According to r2SCAN, Y2CoNiAl4 in Amm2 (remark: metallic, and in good metals electrons carry most of the heat) has a bulk-to-shear modulus ratio of 1.69, a longitudinal sound velocity of 6.05 km s⁻¹, a transverse sound velocity of 3.48 km s⁻¹, an average sound velocity of 3.86 km s⁻¹, a T_Debye of 441 K and a minimum lattice contribution to the thermal conductivity of 1.1 W m⁻¹ K⁻¹. According to r2SCAN, WRh6Sb in P4/mmm has a real relative permittivity (n² − k²) at 633 nm of -0.62 and a dielectric loss factor ε″ at 633 nm wavelength of 54.